- C12H15N5O8 [P-1]: r2SCAN+rVV10 electron mass 22° off the [10−1] direction 2.1 m0, effective electron mass m*_e (∥ [111]) 13 m0, conduction-band effective mass at 13° to the b direction 14 m0
- Ga6ZrSc5 [Cmmm]: DFT-r2SCAN Sc 3d electron count per atom (filled states) 1.9, mean energy of the filled scandium 3d states measured from the Fermi level -2.12 eV, Zr 4d electron count per atom (filled states) 3.2, mean energy of the filled zirconium 4d states measured from the Fermi level -2.22 eV, Ga 4s electron count per atom (filled states) 1.2, mean energy of the filled gallium 4s states measured from the Fermi level -6.94 eV
- α-O2AuF6: DFT-HSE06 computed energy band gap 1.74 eV
- TcCoO5 [C2/c]: r2SCAN+U electron effective mass at 6° from the c axis 1.1 m0, b-axis electron effective mass 1.4 m0, effective mass of conduction electrons along a direction inclined 6° to the reciprocal lattice vector a* 2.6 m0
- VRhKS3 [P2_1/m]: DFT-r2SCAN closest V–S contact distance 2.34 angstrom, closest Rh–S contact distance 2.36 angstrom, closest K–S contact distance 3.15 angstrom
- BaCa3Te4 [P63/mmc]: DFT-HSE06 computed energy band gap 2.09 eV
- Bi4SnSr [C2/m]: r2SCAN+rVV10 average partial charge on strontium by Bader partitioning 1.39 e, average partial charge on tin by Bader partitioning 0.08 e, average partial charge on bismuth by Bader partitioning -0.37 e
- C13H16Ru [P-1]: r2SCAN+rVV10 DOS effective mass m_d* of the conduction band 8.3 m0, effective density of states for electrons at T = 300 K 6e+20 cm⁻³, energy distance from the lowest conduction band to the next 0.01 eV, effective hole mass 13 m0, DOS effective mass m*_DOS (holes) 10 m0, valence-band effective DOS at 300 K 8e+20 cm⁻³
- Sc3ZnAl3Ge2 [P-62m]: DFT-r2SCAN real part of the dielectric function at 633 nm 12, imaginary part of the dielectric constant at a wavelength of 633 nm 29
- La2O6Se [C2/c]: r2SCAN shifted to the HSE06 gap long-wavelength refractive index 1.93, optical dielectric constant 3.71, n(589 nm) 1.96, long-wavelength birefringence 0.024, birefringence Δn at 589 nm 0.025, Abbe value 44
- RuMn2 [Cmcm]: DFT-r2SCAN product of resistivity and electron mean free path along the least favourable axis 31.3 ×10⁻¹⁶ Ω m², spin polarization P of the electric current 27 %
- KNaTeF6 [P312]: DFT-r2SCAN average atomic basin volume of potassium from Bader analysis 21.0 Å^3, average atomic basin volume of sodium from Bader analysis 8.3 Å^3, average atomic basin volume of tellurium from Bader analysis 13.4 Å^3, average atomic basin volume of fluorine from Bader analysis 18.7 Å^3